formula	system	functional	remark	defect-induced initial-state Ga 2p binding-energy shift averaged over 2 atoms 3.2 Å from the defect center [eV]	change in initial-state O 1s binding energy caused by the defect at one atom 3.2 Å from its centre [eV]	change in initial-state O 1s binding energy caused by the defect at one atom 3.4 Å from its centre [eV]
SiO2 on the polar faces of GaN	Ga dangling bond (backed by three N) with Si in place of the Ga (charge +1; spin moment 1 μB; 0.9 Å into the GaN from the interface at the Ga face (0001) of GaN; nearest its centre are Si at 0.0 Å, N at 1.8 Å and N at 1.8 Å) in a stack	PBEsol on HSE06 geometries	atoms' shifts narrowly missed their lab check; one small model of the interface	0.67	0.72	0.50